When a complex of a C antisite on the Si site and an O-on-C substitution in 4H-SiC (4H polytype, charge +1, spin 1/2, on the hexagonal site of C and the quasi-cubic site of Si, about Cs symmetry, nucleus: Si with 4 C at 1.88 to 1.91 Å, 2.68 Å from the atom with the most spin) is calculated with r²SCAN on HSE06 geometries (remark: the isotropic part lacks core polarization), the A_iso(²⁹Si) is -61.2 MHz and the anisotropic ²⁹Si hyperfine constant b (A∥ = a + 2b) is -4.27 MHz.